DFT results

CH4 adsorbed on Ru(0001) precovered with 13.8 CH per nm², 1.02 nm² cell | rev-vdW-DF2 (remark: this method missed its lab check on clean surfaces) | Ead (negative = bound) -0.14 eV | adsorption energy penalty vs. the clean surface (positive = weaker binding) -0.02 eV
SiH2I2/m-ZrO2(-111) adsorption system, fluorinated surface with 18.0 fluorine atoms/nm², coverage 0.75 per nm², intact | r2SCAN+rVV10 (remark: not checked against measurements; the surface is metastable, as it has a lower form) | energy of adsorption, negative when adsorption is favorable -0.53 eV
MeSH adsorbed on Si0.5Ge0.5(100)-(2×1), with one H on each dimer atom, coverage 0.82 per nm², intact | r2SCAN+rVV10 (remark: not checked against measurements; one random arrangement of the alloy) | energy of adsorption, negative when adsorption is favorable -0.23 eV
atomic F adsorbed on hydroxylated wurtzite ZnO(0001), with 5.6 bridging OH per nm², coverage 0.92 per nm² | r2SCAN+rVV10 (remark: not checked against measurements; a self-trapped state could be lower; the gap nearly closes, so it's sensitive to the cell and method; the slab has an unscreened polarization field) | energy of adsorption, negative when adsorption is favorable -3.02 eV | ΔE_ads relative to ½ F2(g) -2.16 eV
MoO2(acac)2 adsorbed on Mo(110) precovered with 4.6 H per nm², 1.75 nm² cell, acac: acetylacetonate | optB88-vdW//rev-vdW-DF2 (remark: the same calculation in rev-vdW-DF2 missed its lab check on clean surfaces; an adsorbed state may be short-lived) | Ead (negative = bound) -5.79 eV | adsorption energy penalty vs. the clean surface (positive = weaker binding) 0.16 eV
fluorine adatom on the clean GaAs (110) surface, coverage 0.74 per nm² | RPBE-D3//r2SCAN+rVV10 (remark: the same calculation in r2SCAN+rVV10 missed its lab check) | energy of adsorption, negative when adsorption is favorable -3.60 eV | ΔE_ads relative to ½ F2(g) -2.62 eV
C2H4 adsorbed on Si-terminated hexagonal MoSi2(10-11) | rev-vdW-DF2 (remark: this method missed its lab check) | Ead (negative = bound) -1.44 eV | formation energy referenced to gas-phase CH4 and H2 0.91 eV
CH3N(CH3)CHCHN(CH3)CH3 on Ni-terminated δ-Ni2Si(100), indexed with b < a < c | r2SCAN+rVV10//rev-vdW-DF2 (remark: the same calculation in rev-vdW-DF2 missed its lab check) | Ead (negative = bound) -2.73 eV | formation energy E_f with respect to gaseous CH4, NH3 and H2 4.96 eV
adsorbed WCl5 on Si(111):H with every surface Si site bearing one H, coverage 0.87 per nm², intact | rev-vdW-DF2//r2SCAN+rVV10 (remark: not checked against measurements) | energy of adsorption, negative when adsorption is favorable -0.41 eV
BuPO3H2 adsorbed on bare monoclinic WO3(001), coverage 0.92 per nm², intact | r2SCAN+rVV10 (remark: not checked against measurements) | energy of adsorption, negative when adsorption is favorable -2.48 eV
PhEt adsorbed on hydroxylated α-Al2O3(0001), with 15.3 bridging OH per nm², coverage 0.73 per nm², intact | HSE06-D3//r2SCAN+rVV10 (remark: not checked against measurements) | energy of adsorption, negative when adsorption is favorable -0.76 eV
EtOH adsorbed on bare Ge(100), with buckled dimers (p(2×2)), coverage 0.78 per nm², intact | RPBE-D3//r2SCAN+rVV10 (remark: the same calculation in r2SCAN+rVV10 missed its lab check) | energy of adsorption, negative when adsorption is favorable -0.61 eV
CuCl* on Al-terminated θ-CuAl2(001) precovered by CH3CH(CH2)CH3* at 3.4 nm⁻², 1.46 nm² cell | RPBE//rev-vdW-DF2 (remark: the same calculation in rev-vdW-DF2 missed its lab check on clean surfaces; the surface itself rearranges) | Ead (negative = bound) -2.20 eV
Ti(NMe2)4 adsorbed on bare Ni(111), coverage 1.20 per nm², intact | rev-vdW-DF2 (remark: the same calculation in r2SCAN+rVV10 missed its lab check) | energy of adsorption, negative when adsorption is favorable -2.05 eV
Co/Si-terminated CoSi(100) with adsorbed SiF2 | RPBE//rev-vdW-DF2 (remark: the same calculation in rev-vdW-DF2 missed its lab check) | Ead (negative = bound) -1.72 eV | formation energy E_f with respect to gaseous HF, SiH4 and H2 -2.60 eV
O2 adsorbed on Pt(111) | r2SCAN+rVV10//rev-vdW-DF2 (remark: the same calculation in rev-vdW-DF2 missed its lab check) | Ead (negative = bound) -0.94 eV | formation energy referenced to gas-phase H2O and H2 4.03 eV
CF4 adsorbed on amorphous SiO2 with 4.1 OH per nm², coverage 0.69 per nm², intact | r2SCAN+rVV10 (remark: this method missed its lab check; one small patch, and a learned potential made the glass; the surface is metastable, as it has a lower form) | energy of adsorption, negative when adsorption is favorable -0.36 eV
Ti(OiPr)4 adsorbed on amorphous InGaZnO4 with 6.9 OH per nm², coverage 0.43 per nm², intact | ωB97M-V//r2SCAN+rVV10 (remark: not checked against measurements; partly dissociated, with a bond stretched by over 18%; one small patch, and a learned potential made the glass; the surface is metastable, as it has a lower form; a bond of the surface opens) | energy of adsorption, negative when adsorption is favorable -2.71 eV
O2 adsorbed on chlorinated m-HfO2(-111) (2.3 nm⁻² terminal Cl, 6.9 nm⁻² bridging Cl), coverage 0.76 per nm², intact | HSE06-D3//r2SCAN+rVV10 (remark: not checked against measurements) | energy of adsorption, negative when adsorption is favorable -0.11 eV
HF adsorbed on bare Cu(110), coverage 0.93 per nm², intact | vdW-DF2 (remark: the same calculation in r2SCAN+rVV10 missed its lab check) | energy of adsorption, negative when adsorption is favorable -0.19 eV
NMe3 adsorbed on β-Si3N4(0001) with 6.0 F and 6.0 NH per nm², coverage 0.67 per nm², intact | ωB97M-V//r2SCAN+rVV10 (remark: not checked against measurements) | energy of adsorption, negative when adsorption is favorable -0.57 eV
HfCp(NMe2)3 adsorbed on hydroxylated rutile SnO2(110), with 4.7 terminal OH and 4.7 bridging OH per nm², coverage 0.78 per nm², intact | HSE06-D3//r2SCAN+rVV10 (remark: not checked against measurements; the gap nearly closes, so it's sensitive to the cell and method; depends on the slab's thickness; at best metastable, as a reacted form is lower in r2SCAN+rVV10) | energy of adsorption, negative when adsorption is favorable -1.01 eV
CF4 on clean NiAl(110), coverage 1.08 per nm², intact | r2SCAN+rVV10 (remark: this method missed its lab check) | energy of adsorption, negative when adsorption is favorable -0.17 eV
dicobalt hexacarbonyl tert-butylacetylene adsorbed on a free monolayer of h-BN, coverage 0.74 per nm², intact | RPBE-D3//r2SCAN+rVV10 (remark: not checked against measurements) | energy of adsorption, negative when adsorption is favorable -0.68 eV